{"formula": "titanium niobium antimonide (TiNb2Sb)", "sg": "#40", "xc": "DFT-r2SCAN", "remark": "metallic, and in good metals electrons carry most of the heat", "B/G": 3.25, "compressional wave velocity [km/s]": 5.29, "transverse sound velocity [km/s]": 2.47, "average sound velocity [km/s]": 2.78, "Debye temperature [K]": 315, "glass limit of κ_lat [W/m-K]": 0.82}
{"formula": "calcium titanium oxide (Ca2Ti3O8)", "sg": "#12", "xc": "DFT-r2SCAN", "B/G": 2.43, "compressional wave velocity [km/s]": 7.72, "transverse sound velocity [km/s]": 3.98, "average sound velocity [km/s]": 4.45, "Debye temperature [K]": 575, "glass limit of κ_lat [W/m-K]": 1.6}
{"formula": "IrPS", "sg": "#198", "xc": "DFT-r2SCAN", "B/G": 1.47, "compressional wave velocity [km/s]": 6.47, "transverse sound velocity [km/s]": 3.87, "average sound velocity [km/s]": 4.28, "Debye temperature [K]": 515, "glass limit of κ_lat [W/m-K]": 1.3}
{"formula": "Y3NiTe", "sg": "C2/m", "xc": "r2SCAN+rVV10", "remark": "metallic, and in good metals electrons carry most of the heat", "B/G": 1.91, "compressional wave velocity [km/s]": 4.17, "transverse sound velocity [km/s]": 2.32, "average sound velocity [km/s]": 2.58, "Debye temperature [K]": 260, "glass limit of κ_lat [W/m-K]": 0.56}